ordered Hf0.25Zr0.75N [#164], P-3m1 ordering, 12% unlike pairs | DFT-LDA (remark: doubtful: it includes the strain energy of another functional's geometry) | formation energy per atom -2.38 eV/atom
ordered In0.2Ga0.4Al0.4Sb [#44] | PBE+D3(BJ) | formation energy per atom -0.08 eV/atom
MnCdO2 [P4/mmm] | DFT (PBE) (remark: not the ground state) | formation energy per atom -1.09 eV/atom
ordered In0.5Ga0.5As0.5Sb0.5 [#46] | DFT (r2SCAN) | formation energy per atom -0.28 eV/atom
SnMoS3Se [P3m1] | PET-OMat-S (machine-learned potential) (remark: doubtful: it includes the strain energy of another functional's geometry) | formation energy per atom -0.33 eV/atom
Ga7P4As2Sb [Cm] | DFT (PBEsol) | formation energy per atom -0.31 eV/atom
Ag2LiGe [#225] | DFT (PBE) | formation energy per atom -0.17 eV/atom
Ni2PtFe [#25] | LAK (remark: doubtful: it includes the strain energy of another functional's geometry) | formation energy per atom -0.19 eV/atom
CuLaSbCl [#160] | DFT (PBE) | formation energy per atom -0.68 eV/atom
LiP2VSe6 [#5] | DFT-LDA (remark: doubtful: it includes the strain energy of another functional's geometry) | formation energy per atom -0.41 eV/atom
MnN [#225] | DFT (PBEsol) | formation energy per atom -0.39 eV/atom
ordered GaTe0.25Se0.25S0.5 [#6] | DFT (PBEsol) | formation energy per atom -0.44 eV/atom
Fe8MnZr3 [#160] | DFT (PBE) | formation energy per atom -0.22 eV/atom
HfSrSb2S2 [#99] | LAK (remark: doubtful: it includes the strain energy of another functional's geometry) | formation energy per atom -1.07 eV/atom
Ge2BiSbS5 [#8] | DFT (PBEsol) | formation energy per atom -0.29 eV/atom
NbVP2 [Imm2] | SCAN (remark: doubtful: it includes the strain energy of another functional's geometry) | formation energy per atom -0.93 eV/atom